DFT results

DFT (r2SCAN) gives interstitial molybdenum atom at a 90° Shockley partial dislocation in silicon (Si) (space group Fd$\bar{3}$m) (Burgers vector 1/6⟨112⟩, line along ⟨110⟩, glide plane (111), core structure: glide set, with the double-period reconstruction, one defect per 15.4 Å of line) (remark: this method missed its lab check) a segregation energy to the dislocation for charge state 0, sign chosen so that positive means attraction of 0.39 eV and a segregation energy to the dislocation for charge state +1, sign chosen so that positive means attraction of 0.40 eV.